Calculated properties

r2SCAN+rVV10//rev-vdW-DF2 run on Me-amd* + HCOOH* → HMe-amd* + HCOO* on the Ru(10-15) surface, HMe-amd: N,N'-dimethylacetamidine, Me-amd: N,N'-dimethylacetamidinate (remark: the same calculation in rev-vdW-DF2 missed its lab check) finished: activation barrier from the separately adsorbed reactants = 0.83 eV
ωB97M-V//ωB97X-D3(BJ) run on dissociative electron capture by gaseous ZrF2(OH) to give ZrF(OH) + F⁻ (remark: not checked against measurements; a ground state's spin is unsure) finished: thermochemical threshold energy at 0 K = 3.64 eV
RPBE//rev-vdW-DF2 run on elementary step Ni(CH2CHCH)* → Ni* + CH2CHCH* on the Si-terminated NiSi2(111) slab (remark: the saddle is mainly another motion than the bond's breaking) finished: activation barrier from the adsorbed reactant = 0.76 eV
transition-state theory on optB88-vdW//r2SCAN+rVV10 run on a-Al2O3 slab with 7.2 surface OH per nm², reaction O-H* + HfCl4 → O-HfCl3* + HCl at a full inhibitor layer of butylphosphonic acid (bound by BuPO3H2 + OH* → PC4H10O3* + H2O; 5.4 per nm²), 1.11 nm² cell, gas at 10 Pa (remark: not checked against measurements; from a constrained structure, not a true saddle; one patch of a glass that a learned potential made; the final products' energy is unknown; the reference layer relaxed to a lower form; the slab has a lower form; with estimated vibrations) finished: log10 of the net rate per site in s⁻¹, ignoring competing reactions (150 °C) = -76.4, log10 of the net rate per site in s⁻¹, ignoring competing reactions (250 °C) = -61.9, log10 of the net rate per site in s⁻¹, ignoring competing reactions (350 °C) = -51.9